Computed values

Within a learned potential, which relaxed it where DFT didn't, CoTc6Ge (space group No. 25) is found to have a volume, as a learned potential alone relaxes it of 13.74 Å³ per atom, a formation energy, as a learned potential alone relaxes it of -0.005 eV per atom and an energy above rivals, as a learned potential alone relaxes it of 65 meV per atom.
Ti2ScSe3 (space group No. 164) was studied in a learned potential, which relaxed it where DFT didn't, where its volume, as a learned potential alone relaxes it equals 18.82 Å³ per atom, its formation energy, as a learned potential alone relaxes it equals -1.266 eV per atom and its energy above rivals, as a learned potential alone relaxes it equals 211 meV per atom.
MgKBO3 (space group No. 194) was studied in a learned potential, which relaxed it where DFT didn't, where its volume, as a learned potential alone relaxes it equals 10.85 Å³ per atom, its formation energy, as a learned potential alone relaxes it equals -2.698 eV per atom and its energy above rivals, as a learned potential alone relaxes it equals 60 meV per atom.
Within a learned potential, which relaxed it where DFT didn't, Lu4IrN2 (space group I4/mmm) is found to have a volume, as a learned potential alone relaxes it of 16.80 Å³ per atom, a formation energy, as a learned potential alone relaxes it of -1.415 eV per atom and an energy above rivals, as a learned potential alone relaxes it of 91 meV per atom.